Computed values

| compound | space group | method | remark | formation energy [eV/atom] |
|---|---|---|---|---|
| Au4CuSn3 | Pmm2 | WC | doubtful: it includes the strain energy of another functional's geometry | -0.09 |
| orthorhombic ordered BaSe0.75Te0.25 | #47 | MACE-MPA-0 (machine-learned potential) | - | -1.98 |
| monoclinic Ag2In4Ni2Bi3Sb | #5 | r²SCAN | - | 0.11 |
| Ru7Al | Fm-3m | optB88-vdW | - | 0.02 |
| tetragonal Zr2PdIrCu2In2 | #115 | MACE-MPA-0 (machine-learned potential) | - | -0.44 |
| tetragonal In3AuSb4 | #121 | SCAN | doubtful: it includes the strain energy of another functional's geometry | -0.10 |
| Ge6S3Se2Te | C2/m | r²SCAN | - | -0.13 |
| cubic Zr3SnO | #221 | GGA-PBEsol | - | -1.32 |
| tetragonal BaCuSnGe2 | #107 | HSE06 | - | -0.35 |
| tetragonal Ta2SiP3 | #115 | RPA@r2SCAN | doubtful: it includes the strain energy of another functional's geometry | -0.61 |
| orthorhombic AgCuZn2 | #59 | HSE06 | doubtful: it relaxed to a cell whose proportions differ from the given one's by over 8% | -0.06 |
| tetragonal Rb2NaTcO4 | #82 | r2SCAN+D3(BJ) | - | -1.73 |
| wurtzite-kesterite Cu2ZnSiS4 | - | HSE06 | - | -0.71 |
| Zr2RuAl3 | R-3m | LAK | - | -0.70 |
| tetragonal FeCu2Ga4 | #139 | GGA-PBEsol | - | -0.11 |
| monoclinic NbOI2 | #12 | r2SCAN+rVV10 | doubtful: it includes the strain energy of another functional's geometry | -1.60 |
| tetragonal La4SnPb3O4 | #107 | GGA-PBEsol | - | -2.19 |
| hexagonal Ti4AlSiC2 | #187 | LDA | doubtful: it includes the strain energy of another functional's geometry | -0.83 |
| tetragonal LaScO2Te | #107 | SCAN+rVV10 | - | -3.15 |
| D03 Fe3Ga | Fm-3m | RPA@PBEsol | doubtful: it includes the strain energy of another functional's geometry | -0.14 |
| tetragonal BaZnGeSi2 | #119 | GGA-PBEsol | - | -0.27 |
| monoclinic CaBiSe3 | #12 | GGA-PBEsol | - | -0.84 |
| Mg2Zn3Se5 | I-4m2 | TM | doubtful: it includes the strain energy of another functional's geometry | -0.85 |
| orthorhombic Mg3MnFe2Pt6 | #65 | r²SCAN | not the ground state | -0.66 |
| MoRh2Zn | Pmmm | GGA-PBEsol | - | -0.25 |
| cubic LiYAuGa | #216 | r²SCAN | - | -0.70 |
| tetragonal RhNiAl2 | #123 | HSE06 | doubtful: it includes the strain energy of another functional's geometry | -1.01 |
| tetragonal Ti6Nb4CoPd | #139 | MACE-MPA-0 (machine-learned potential) | - | -0.13 |
| rhombohedral Zn2SiGeSe6 | #146 | r2SCAN+rVV10 | doubtful: it includes the strain energy of another functional's geometry | -0.38 |
| tetragonal Ag2CdGeTe4 | #82 | GAM | - | -0.17 |
| trigonal GaPSiTe | #156 | PBEsol+D3(BJ) | doubtful: it relaxed to a cell whose proportions differ from the given one's by over 8% | -0.06 |
| monoclinic Sr2AuBiO6 | #12 | HSE06 | doubtful: it includes the strain energy of another functional's geometry | -1.57 |